HSE06 gives MgScGaS4 (Pnma) a calculated minimum direct band gap of 2.95 eV and a calculated E_gap with SO coupling of 2.84 eV.